* Mo2SSe3 (space group P3m1): r²SCAN+rVV10 (remark: without LO-TO splitting) highest-frequency Γ mode without LO–TO splitting 437 cm-1
* Ga2PSb (space group I-42d): DFT-r2SCAN (remark: without LO-TO splitting) highest-frequency Γ mode without LO–TO splitting 356 cm-1
* Cl4FPa (space group I4/m): r²SCAN+rVV10 (remark: without LO-TO splitting) highest-frequency Γ mode without LO–TO splitting 356 cm-1
* AgMnO8Se2 (space group P-1): DFT-r2SCAN (remark: has imaginary modes; without LO-TO splitting) highest-frequency Γ mode without LO–TO splitting 942 cm-1
* NiO9Os2Sr3 (space group P-3m1): r²SCAN+U (remark: has imaginary modes; without LO-TO splitting) highest-frequency Γ mode without LO–TO splitting 813 cm-1
* MgNiO4Si olivine: r²SCAN+U (remark: without LO-TO splitting) highest-frequency Γ mode without LO–TO splitting 964 cm-1
* F6Fe3O6Sb4 (space group R3m): r²SCAN+U (remark: has imaginary modes; without LO-TO splitting) highest-frequency Γ mode without LO–TO splitting 728 cm-1
* Sr2Ru7O18 (space group P-1): PBEsol+U (remark: without LO-TO splitting) highest-frequency Γ mode without LO–TO splitting 772 cm-1